Computed values

Compound; Space group; Case; Theory; Calculated band-gap energy [eV]
TiSiGe; Fdd2; +3% uniaxial strain along [100], other dimensions held; DFT-LDA; 0.0